Calculations on an α-In2Se3-type monolayer of Al2SSe2 (S-Al-Se-Al-Se from the bottom) (the polar form is the one with its fourfold metal below, in a form that is polar, but stacked as AbBaC, on the polar form's lattice) with DFT-r2SCAN (remark: not checked against measurements) yield an energy relative to the polar form of -4.91 meV per 5-atom cell.
Calculations on an α-In2Se3-type monolayer of AlInS2Se (S-Al-Se-In-S from the bottom) (the polar form is the one with its fourfold metal below, in a form that is polar, but stacked as AbBaC, on the polar form's lattice) with r2SCAN+rVV10 (remark: not checked against measurements) yield an energy relative to the polar form of -12.44 meV per 5-atom cell.